Simulation summary

compound, case, theory, remark, result
"adsorption system of B2H6 on hydroxylated ZrO2(-111) (monoclinic phase), 4.5 bridging OH nm^-2", "coverage 0.75 per nm², intact", HSE06-D3//r2SCAN+rVV10, "not checked against measurements; at best metastable, as a reacted form is lower in r2SCAN+rVV10", adsorption energy (negative if bound) -0.60 eV
diamond cubic Si, "B at a substitutional site adjacent to Au at a substitutional site, charge +1, spin 1/2, about C3v symmetry, nucleus: Si with 1 B at 2.06 Å and 3 Si at 2.38 to 2.39 Å, 2.06 Å from the atom with the most spin, mean of 3 alike", DD-PBE0 on HSE06 geometries, "sensitive to the k-mesh; rough, as it's sensitive to the k-mesh; the isotropic part lacks core polarization", isotropic ²⁹Si hyperfine coupling a 11.1 MHz; axial ²⁹Si hyperfine coupling b (A∥ = a + 2b) -1.01 MHz
gas-phase dissociation SiMe2(OSiH3)⁺ → SiMe(OSiH3)⁺ + CH3, -, ωB97M-V//ωB97X-D3(BJ), not checked against measurements, dissociation energy at 0 K 4.18 eV
gas-phase reaction ZnF2 + NH3 → ZnF(NH2) + HF, -, transition-state theory on CCSD(T)//PBE0-D3(BJ), not checked against measurements; the saddle lies below the separated products; the reactants first form a complex; the barrier from the reactants' complex may be much higher, log10 of the rate per molecule in s⁻¹ under 100 Pa of the co-reactant (200 °C) 4.2; log10 of the rate per molecule in s⁻¹ under 100 Pa of the co-reactant (300 °C) 4.8; log10 of the rate per molecule in s⁻¹ under 100 Pa of the co-reactant (400 °C) 4.7
bare Ru(0001), "C atom (in C2H6ClSi; bonded to 3 H and Si) of reacted SiMe2Cl2 (split into C2H6ClSi (on Ru) and Cl (on Ru)), coverage 0.99 per nm²", RPBE ΔSCF on r2SCAN+rVV10 geometries, not checked against measurements; other products may be lower, "core-level C 1s binding-energy shift (relative to C bonded to 3 H and Si in gaseous SiMe2Cl2, after adding the adsorbate-free surface's work function) -1.77 eV"
single Cl-for-O substitution in a low-density model of amorphous InGaZnO4 at 4.75 g/cm³, "at an O site originally bonded to Zn at 1.95 Å, Zn at 2.00 Å, Zn at 2.05 Å, In at 2.06 Å, Fermi level at the conduction band minimum, against ½Cl2 and ½O2", DD-PBE0, a learned potential made the glass; not checked against measurements; one site in one model; includes a lasting rearrangement of the glass, formation energy (charge +1) 1.98 eV; formation energy (charge -1) 1.14 eV
the reaction Pt(MeCp)(CH3)3* → Pt(MeCp)(CH3)2* + CH3* on Si-terminated PtSi(011) (axes b < a < c) precovered with 3.8 N(CH3)2 per nm², 1.58 nm² cell, RPBE//rev-vdW-DF2, it binds differently on the clean surface, "energy of the transition state less that on the clean surface, both relative to the gas 1.22 eV"
XeF2 adsorbate on a substrate-free WSe2 monolayer, "coverage 0.66 per nm², intact", ωB97M-V//r2SCAN+rVV10, not checked against measurements, adsorption energy (negative if bound) -0.30 eV
gaseous ZnH(OiPr)⁺, "doublet, cation of: hydrido(isopropoxo)zinc", ωB97X-D3(BJ), -, Zn-H distance (center to ligand) 1.505 Å; Zn-O distance 1.916 Å; H-Zn-O angle 179 degrees
the gas-phase dissociative electron attachment e⁻ + ZrCpF → ZrCp⁻ + F, -, B2GP-PLYP-D3(BJ)//ωB97X-D3(BJ), not checked against measurements, thermochemical threshold energy at 0 K 6.37 eV
amorphous Si3N4 network, "reaction Si-N + H2 → Si-H + H-N of one molecule with one Si-N bond, lowest found in a search over such bonds", PBE0-D3(BJ) on r2SCAN+rVV10 geometries, the same calculation in r2SCAN+rVV10 missed its lab check on reaction energies; a learned potential made the glass; the attacked bond doesn't fully break, "reaction energy (from the free gas and the empty glass, negative if favourable) -0.55 eV"
the Al vacancy on Ca-terminated I4/mmm Al4Ca(001), "ideal cut, lowest-energy termination", RPBE, the same calculation in r2SCAN missed its lab check on pure metals' adatoms; uses lower magnetic states in which it wasn't relaxed; this ideal face wouldn't be stable in equilibrium, "migration barrier 2.06 eV; activation energy of diffusion, formation plus migration (stoichiometric crystal at 300 °C) 3.07 eV"
α-cristobalite SiO2(101) surface with 4.9 single silanol groups per nm², "C atom (in C2H9N2Si; bonded to 3 H and Si; one of 2 alike) of the adsorbed product of the step O-SiMe2(NMe2)* + N2H4 → O-SiMe2(NHNH2)* + HNMe2 (earlier: SiMe2(NMe2)2 binds at O-H and loses NMe2 as HNMe2), coverage 0.61 per nm²", r2SCAN ΔSCF on r2SCAN+rVV10 geometries, "its lab check passed, but had no case like this; the product may have lower forms", "core-level C 1s binding energy (from the vacuum level of the adsorbate-free surface, calibrated to one measured line) 290.07 eV"
the reaction SiHN(C(CH3)(NCH(CH3)2))(CH(CH3)2)* → SiN(C(CH3)(NCH(CH3)2))(CH(CH3)2)* + H* on Si-terminated NiSi2(111), -, optB88-vdW//rev-vdW-DF2, the same calculation in rev-vdW-DF2 missed its lab check, activation barrier from the adsorbed reactant 0.48 eV
sphalerite-type Al0.75Sc0.25N with Ga occupying 8.33% of the cation sublattice, "stress-free, one quasi-random Al32Sc12Ga4N48 cell", r2SCAN+rVV10, -, effective coordination number of Al 4.0; mean bond length of Al 1.907 Å; effective coordination number of Sc 4.0; mean bond length of Sc 2.065 Å; effective coordination number of Ga 4.0; mean bond length of Ga 1.958 Å
"O vacancy with two H inside, in amorphous InGaZnO (cation ratio In:Ga:Zn = 10:1:1)", mean over sites, HSE06 + transition-state theory with r2SCAN prefactors, a learned potential made the glass; not checked against measurements; in r2SCAN it would probably ionise first at some sites; a larger cell would probably lower r2SCAN's barrier at most sites, "log10 of the lowest-barrier hop's rate per second (charge 0, from two H on metals to one H on metal and a hydroxyl, at 100 °C) -5.3; log10 of the lowest-barrier hop's rate per second (charge 0, from two H on metals to one H on metal and a hydroxyl, at 250 °C) 0.0; log10 of the lowest-barrier hop's rate per second (charge 0, from two H on metals to one H on metal and a hydroxyl, at 400 °C) 3.0"